In3GaP2Sb2 (C2), +1% biaxial strain in the (100) plane
functional: MN15
theoretical smallest valence-to-conduction band gap at the same k-point: 1.635 eV

Cd1 Se3 Zn2 (Imm2), pressure: 2 GPa
functional: PBEsol
theoretical smallest valence-to-conduction band gap at the same k-point: 0.966 eV